DFT results

Within rev-vdW-DF2, interstitial Pt inside the layer in free-standing monolayer 2H-MoTe2 (remark: not checked against measurements) is found to have a binding energy of the free neutral atom to the sheet (positive if bound) of 3.95 eV.